First-principles data

* monoclinic In6P4SbAs (Cm), +3% isotropic strain within the (010) plane: GFN1-xTB (tight binding) strain energy 14.89 meV/atom, average of the two in-plane principal stresses (tension taken as positive) 2.816 GPa
* triclinic ordered Mo0.75W0.25O3 (P1), -3% isotropic strain within the (001) plane: r²SCAN strain energy 7.774 meV/atom, average of the two in-plane principal stresses (tension taken as positive) -3.499 GPa
* rhombohedral ordered CdS0.4Se0.6 (R3m), -0.5% isotropic strain within the (0001) plane: PET-OMat-S (machine-learned potential) strain energy 0.341 meV/atom, average of the two in-plane principal stresses (tension taken as positive) -0.405 GPa
* tetragonal magnesium boron nitride (P4/mmm), +1.5% isotropic strain within the (001) plane: PET-OMat-S (machine-learned potential) strain energy 3.600 meV/atom, average of the two in-plane principal stresses (tension taken as positive) 3.421 GPa
* monoclinic strontium peroxide (C2/c), -2.25% isotropic strain within the (001) plane: GGA-PBEsol strain energy 7.087 meV/atom, average of the two in-plane principal stresses (tension taken as positive) -3.247 GPa
* monoclinic Hg2MgZn3S6 (Cm), sheared by +2.25% between the [001] and [010] axes: PET-OMat-S (machine-learned potential) strain energy 0.768 meV/atom, shear component of the stress tensor 0.483 GPa
* cubic boron nitride (F-43m), sheared by +0.75% between the [110] and [001] axes: non-SCC DFTB (tight binding) strain energy 0.350 meV/atom, shear component of the stress tensor 2.358 GPa
* MgCd3S4 (R3m), -4.5% biaxial strain in the (10-10) plane, other dimensions held: PET-OMAD-S (machine-learned potential) strain energy 43.46 meV/atom, average of the two in-plane principal stresses (tension taken as positive) -6.992 GPa
* zincblende boron phosphide (F-43m), -2% isotropic strain within the (110) plane: TM strain energy 13.43 meV/atom, average of the two in-plane principal stresses (tension taken as positive) -9.524 GPa
* orthorhombic ordered Ga0.625Al0.375Sb0.5As0.5 (Amm2), +3% uniaxial deformation along [100]: r²SCAN strain energy 7.008 meV/atom, uniaxial tensile stress (negative in compression) 2.844 GPa
* CdI2-type vanadium diiodide (P-3m1), +1.5% uniaxial deformation along [1-100]: MACE-MPA-0+D3(BJ) (machine-learned potential) strain energy 1.323 meV/atom, uniaxial tensile stress (negative in compression) 0.876 GPa
* GeSiC2 (P-4m2), +2.4% biaxial strain in the (001) plane: GGA-PBEsol strain energy 14.84 meV/atom, average of the two in-plane principal stresses (tension taken as positive) 8.738 GPa
* tetragonal Al2Se5 (I4/m), +1% biaxial strain parallel to (001), zero out-of-plane strain: PBEsol+D3(BJ)-ATM strain energy 1.094 meV/atom, average of the two in-plane principal stresses (tension taken as positive) 0.756 GPa
* thortveitite-type scandium pyrogermanate, +0.75% isotropic strain within the (100) plane: MS1 strain energy 0.659 meV/atom, average of the two in-plane principal stresses (tension taken as positive) 1.815 GPa
* trigonal Al6As5Sb (P3m1), -3% isotropic strain within the (0001) plane: r²SCAN strain energy 22.99 meV/atom, average of the two in-plane principal stresses (tension taken as positive) -5.348 GPa
* hexagonal vanadium disilicide, -1.2% uniaxial deformation along [11-20]: CHGNet 0.3.0 (machine-learned potential) strain energy 0.414 meV/atom, uniaxial tensile stress (negative in compression) -0.933 GPa
* pseudowollastonite-type strontium metasilicate, +0.8% isotropic strain within the (100) plane: GGA-PBEsol strain energy 0.901 meV/atom, average of the two in-plane principal stresses (tension taken as positive) 1.211 GPa
* post-perovskite MgGeO3 (Cmcm), +1.5% uniaxial strain along [010]: r²SCAN strain energy 2.105 meV/atom, uniaxial tensile stress (negative in compression) 4.938 GPa
* BaMgB2O5 (C2), +0.5% biaxial strain in the (100) plane: r2SCAN+D3(BJ) strain energy 0.231 meV/atom, average of the two in-plane principal stresses (tension taken as positive) 0.571 GPa
* monoclinic ordered ZnSe0.25S0.5Te0.25 (Cm), uniaxial [100] strain of +3.6%, laterally clamped: PET-OMat-S (machine-learned potential) strain energy 8.611 meV/atom, uniaxial tensile stress (negative in compression) 3.210 GPa
* GeSiC (P3m1), -1% uniaxial strain along [0001]: MACE-MPA-0 (machine-learned potential) strain energy 0.585 meV/atom, uniaxial tensile stress (negative in compression) -1.359 GPa
* open-framework Si (Si24) (Cmcm), +1.6% uniaxial strain along [010], other dimensions held: spline MEAM (force field) strain energy 2.783 meV/atom, uniaxial tensile stress (negative in compression) 2.399 GPa
* tetragonal ordered ZrSi0.5Ge0.5O4 (I-4m2), +2% biaxial strain parallel to (110), zero out-of-plane strain: rigid-ion Morse (force field) strain energy 14.27 meV/atom, average of the two in-plane principal stresses (tension taken as positive) 9.559 GPa
* rhombohedral K4ZnSb2 (R-3m), +2% isotropic strain within the (10-10) plane: rev-vdW-DF2+U strain energy 3.094 meV/atom, average of the two in-plane principal stresses (tension taken as positive) 0.578 GPa
* W3MoS2Se6 (P3m1), +1.5% biaxial strain in the (0001) plane: PET-OMat-S+D3(BJ) (machine-learned potential) strain energy 6.129 meV/atom, average of the two in-plane principal stresses (tension taken as positive) 3.328 GPa
* monoclinic ordered Al0.4In0.2Ga0.4As (Cm), +1.2% isotropic strain within the (010) plane: r²SCAN strain energy 3.208 meV/atom, average of the two in-plane principal stresses (tension taken as positive) 1.772 GPa
* wurtzite AlN (P63mc), -0.75% biaxial strain in the (11-20) plane: LDA strain energy 1.706 meV/atom, average of the two in-plane principal stresses (tension taken as positive) -3.081 GPa
* rhombohedral ordered Mg0.5Zn0.5S (R3m), -3% isotropic strain within the (0001) plane: AM05 strain energy 15.69 meV/atom, average of the two in-plane principal stresses (tension taken as positive) -4.007 GPa
* monteponite (cadmium(II) oxide), uniaxial [001] strain of -2.4%, laterally clamped: r²SCAN strain energy 5.687 meV/atom, uniaxial tensile stress (negative in compression) -6.124 GPa
* tetragonal ordered Cd0.25Hg0.25Zn0.5Se (P-42m), sheared by +3% between the [110] and [001] axes: r²SCAN strain energy 2.055 meV/atom, shear component of the stress tensor 0.853 GPa
* monoclinic Ga3Al2N4P (Cm), -1% isotropic strain within the (010) plane: r²SCAN strain energy 2.898 meV/atom, average of the two in-plane principal stresses (tension taken as positive) -3.783 GPa
* orthorhombic ordered Sc0.25Ga0.5Al0.25N (Cmmm), +3% isotropic strain within the (010) plane: PET-MAD-S 1.6 (machine-learned potential) strain energy 20.05 meV/atom, average of the two in-plane principal stresses (tension taken as positive) 10.52 GPa